DFT results

| compound | symmetry | theory | remark | enthalpy of formation [eV atom⁻¹] | measured |
|---|---|---|---|---|---|
| InAu5 | No. 10 | PET-OMat-S (machine-learned potential) | doubtful | -0.10 | - |
| KHg2F5 | Immm | PET-MAD-S 1.6 (machine-learned potential) | - | -1.96 | - |
| Cu3Ni | P63/mmc | DFT-LDA | doubtful: it includes the strain energy of another functional's geometry | 0.03 | - |
| Fr3Cs2AgSbP | R3m | r2SCAN meta-GGA | - | -0.40 | - |
| TaIr2Al5 | I4/mmm | AM05 | doubtful: it includes the strain energy of another functional's geometry | -0.58 | - |
| CuNa4Br5 | No. 160 | PET-MAD-S 1.6 (machine-learned potential) | - | -1.50 | - |
| YIn3Sc2N6 | No. 156 | MACE-MPA-0 (machine-learned potential) | - | -0.77 | - |
| BiSr2AsO2Te3 | No. 8 | HSE06 hybrid DFT | - | -1.40 | - |
| TiK2N2 | No. 164 | r2SCAN+SOC | - | -0.53 | - |
| PdSiTe | No. 29 | SOGGA | - | -0.38 | - |
| Sn2Tl4FeSc2 | No. 139 | HSE06 hybrid DFT | doubtful: it relaxed to a cell whose proportions differ from the given one's by over 8% | -0.03 | - |
| potassium oxide (K2O) | No. 136 | DFT-LDA | doubtful: it includes the strain energy of another functional's geometry | -1.35 | K2O (cubic, Fm-3m): formation enthalpy -363 kJ/mol |
| AgPd2Sb | No. 123 | RPA@r2SCAN | doubtful: it includes the strain energy of another functional's geometry | -0.29 | - |
| Zr6SiP2 | P-62m | HSE06 hybrid DFT | - | -1.08 | - |
| C14H12N2S4 | No. 2 | r2SCAN meta-GGA | doubtful: it includes the strain energy of another functional's geometry | 0.00 | - |
| H8Zn3P2O12 | No. 14 | HSE06 hybrid DFT | - | -1.58 | H8Zn3P2O12 (hopeite, Pnma): formation enthalpy -4093.5 kJ/mol (298 K) |